| Formula | Space group | Method | B0 [GPa] |
|---|---|---|---|
| ZrTaAl2 | P4/mmm | PET-OMAD-S (machine-learned potential) | 129 |